First-principles data

DFT-r2SCAN predicts that substitutional Li on the Ir site (LiIr) in IrAl3 in P63/mmc (dopant: Li, 25%) has a DOS within ~0.4 eV of EF of 0.249 states/eV per atom.
DFT-HSE06 predicts that a (110)-oriented slab of ZrTiPd2 (≈13-Å-thick layer with the outermost Pd substituted by Pt, indices in the ordered crystal's lattice basis) has a work function Φ of 3.9 eV.